DFT results

HSE predicts that Cl substituting for Br (site 2 of 2) in Tl2InBiBr6 (R3) (1 in 18) (remark: doubtful: it includes the strain energy of another functional's geometry) has a substitutional energy of -0.24 eV.

PET-MAD-S 1.6 (machine-learned potential) gives Bi substituting for Pd in PdSe2 (Pa-3) (1 in 8) a substitutional energy of 0.81 eV.

r²SCAN predicts that Rh substituting for Ir in CuNiIrS4 (Imma) (1 in 4) has a substitutional energy of -0.26 eV.

r²SCAN gives Zn substituting for Al in SrTaIr2Al (I-4m2) (1 in 5) a substitutional energy of 1.01 eV.

vdW-DF-cx gives Sn replacing Si (Sn_Si) (4-fold site) in orthorhombic Ca2CuZn4Si3 (C222) (1-in-9 replacement) (remark: doubtful: it includes the strain energy of another functional's geometry) a substitutional energy of -0.12 eV.

GGA-PBEsol gives Cd substituting for Al in fluorite-type PtAl2 (Fm-3m) (1 in 16) a substitutional energy of 1.32 eV.

HSE gives Zn replacing Al (Zn_Al) in rhombohedral Sc2VAlO6 (R3) (1-in-4 replacement) (remark: doubtful: the cell isn't fully relaxed) a substitutional energy of 4.71 eV.

GGA-PBEsol gives Ta replacing Sr (Ta_Sr) in orthorhombic SrCu2O3 (Cmmm) (1-in-6 replacement) a substitutional energy of 0.96 eV.

r²SCAN predicts that Si replacing O (Si_O) (4-fold site) in orthorhombic lead(IV) oxide (Pnma) (1-in-16 replacement) has a substitutional energy of -4.26 eV.

AM05 predicts that Mn replacing vanadium (Mn_V) in cubic VNi3Se4 (P-43m) (1-in-4 replacement) (remark: doubtful: it includes the strain energy of another functional's geometry) has a substitutional energy of 1.09 eV.

r2SCAN+rVV10 predicts that P replacing Sn (P_Sn) in stannite copper zinc tin sulfide (1-in-4 replacement) has a substitutional energy of 1.95 eV.

HSE predicts that I substituting for Se in MgCu2SnSe4 (P-42m) (1 in 16) (remark: doubtful: it includes the strain energy of another functional's geometry) has a substitutional energy of 0.87 eV.

GGA-PBEsol gives Hf replacing Ti (Hf_Ti) (7-fold site) in tetragonal Ti5Se4 (I4/m) (1-in-15 replacement) a substitutional energy of 0.33 eV.

PET-OMat-S (machine-learned potential) gives Al replacing Ge (Al_Ge) (next to 1 S and 2 Se) in triclinic Ge7S3SeTe3 (P1) (1-in-14 replacement) (remark: doubtful: it relaxed to a cell whose proportions differ from the given one's by over 8%) a substitutional energy of -0.64 eV.

GGA-PBEsol gives Mn replacing In (Mn_In) in wurtzite indium(III) nitride (P63mc) (1-in-18 replacement) a substitutional energy of 0.65 eV.

SevenNet-l3i5 (machine-learned potential) predicts that Sn replacing In (Sn_In) (site 4 of 4) in triclinic ordered In0.8Al0.2As0.2Sb0.8 (P1) (1-in-12 replacement) has a substitutional energy of 0.47 eV.

optB88-vdW predicts that Ba replacing Sr (Ba_Sr) in orthorhombic SrCa2ZnN (Pmmm) (1-in-6 replacement) (remark: doubtful: it includes the strain energy of another functional's geometry) has a substitutional energy of 0.42 eV.

GGA-PBEsol predicts that Ti substituting for V (site 2 of 3) in Ba5V5O14 (P-3m1) (1 in 5) (remark: doubtful) has a substitutional energy of -1.59 eV.

HSE gives Sn replacing In (Sn_In) in hexagonal LaZnIn (P63mc) (1-in-8 replacement) a substitutional energy of -0.35 eV.

GGA-PBEsol gives Te substituting for As (site 1 of 3) in In2Ga3As3Sb2 (Cm) (1 in 9) (remark: doubtful) a substitutional energy of 0.13 eV.

GGA-PBEsol gives Na substituting for Rh in CsCl-type RhIn (Pm-3m) (1 in 16) a substitutional energy of 1.35 eV.

SevenNet-0 (machine-learned potential) gives As replacing Te (As_Te) (site 6 of 7) in trigonal Mo3VSeTe7 (P3m1) (1-in-21 replacement) (remark: doubtful: it includes the strain energy of another functional's geometry) a substitutional energy of 0.26 eV.

HSE predicts that Pd replacing Sn (Pd_Sn) in hexagonal Ti2Sn (P63/mmc) (1-in-12 replacement) has a substitutional energy of 0.52 eV.

SOGGA predicts that Bi replacing Ga (Bi_Ga) (site 1 of 3) in rhombohedral FeGa (R-3m) (1-in-13 replacement) (remark: doubtful: it includes the strain energy of another functional's geometry) has a substitutional energy of 2.55 eV.

HSE predicts that Sn replacing Pb (Sn_Pb) (site 2 of 2) in monoclinic Pb4CdTe5 (C2/m) (1-in-12 replacement) (remark: doubtful: it includes the strain energy of another functional's geometry) has a substitutional energy of 0.41 eV.

r2SCAN+rVV10 gives P replacing N (P_N) (3-fold site) in hexagonal ditungsten trinitride (1-in-24 replacement) a substitutional energy of -0.09 eV.

GGA-PBEsol gives Pb replacing Nb (Pb_Nb) in A15 triniobium aluminide (Pm-3n) (1-in-24 replacement) a substitutional energy of 0.57 eV.

r2SCAN+D3(BJ)-ATM gives Ru replacing Ge (Ru_Ge) in tetragonal germanium(IV) sulfide (I-42d) (1-in-10 replacement) a substitutional energy of 1.46 eV.

r²SCAN gives Sb replacing Mo (Sb_Mo) in D019 MoCo3 (1-in-6 replacement) a substitutional energy of 0.79 eV.

r²SCAN predicts that Ti replacing vanadium (Ti_V) (site 3 of 3) in trigonal HfV3In2C2 (P3m1) (1-in-12 replacement) has a substitutional energy of -0.86 eV.

r²SCAN gives Y replacing Ca (Y_Ca) in orthorhombic CaAg2 (Imma) (1-in-8 replacement) a substitutional energy of 0.10 eV.

r2SCAN+SOC predicts that Hf replacing Ti (Hf_Ti) (site 1 of 2) in D024 TiPd3 (1-in-12 replacement) (remark: doubtful: it includes the strain energy of another functional's geometry) has a substitutional energy of -0.77 eV.